Calculated properties

When Sn$_2$MnLu [Pbam] is calculated with DFT (r2SCAN), the shear modulus is 46 GPa and the E-modulus is 113 GPa. We ran r2SCAN+rVV10 on the MgSnB$_2$O$_6$(01-12) surface [R-3] and found that its E$_{surf}$ is 1.3 J m⁻². When Cu$_2$Mg$_4$Ca [P4$_2$/mnm] is calculated with DFT (r2SCAN), the atomic volume is 21 Å³ per atom. When MnZn$_{12}$Cd$_3$Se$_{16}$ [I-43m] is calculated with DFT (r2SCAN) (remark: the magnetic order is undecided), the maximum atomic magnetic moment μ$_{max}$ is 4.28 μ_B, the saturation magnetic polarisation J$_s$ is 0.08 T and the energy of the lowest non-ferromagnetic order relative to the ferromagnetic state is -2 meV per magnetic atom.